DFT results

## Cd2Al3GaSe8 [C2]
HSE results
avg. NN distance at the Se site (3 neighbors): 2.490 angstrom

## Sc4RuFe [I422], at 4 GPa
PET-OMat-S (machine-learned potential) results
stiffness matrix element C44: 13.56 GPa
Poisson's ratio from the Hill-averaged bulk and shear moduli: 0.382
longitudinal sound velocity v_l (polycrystalline): 5.113 km s⁻¹
speed of sound (shear waves, polycrystal): 2.231 km s⁻¹
Debye temperature from elastic wave velocities: 283.4 K

## VPt3S8 [C2/m]
rVV10 results
mass per unit volume: 6.498 g/cm³
mean nearest-neighbour distance: 2.423 angstrom
unit-cell edge length a: 12.09 angstrom
b lattice parameter: 3.563 angstrom
length of lattice vector c: 12.05 angstrom
conventional unit cell angle β: 118.5 °

## Ba2RuCdO6 [Fm-3m]
GGA-PBEsol results
enthalpy of formation: -1.84 eV/atom

## La2MnFeO6 [R-3]
GGA-PBEsol results
magnetic moment per atom: 0.70 Bohr magnetons per atom

## Ta2Co [I4/mcm], +3% uniaxial strain along [110], other dimensions held
PET-OMAD-S (machine-learned potential) results
E_strain: 11.79 meV per atom
tension-positive uniaxial stress: 8.018 GPa

## Ca3In4Al2 [C2/m]
GGA-PBEsol results
mean first-shell distance at the In site: 2.892 angstrom

## Hf6Zn4InPb [I4/mmm], +3% biaxial strain in the (001) plane, other dimensions held
HSE results
calculated band gap: 0.00 eV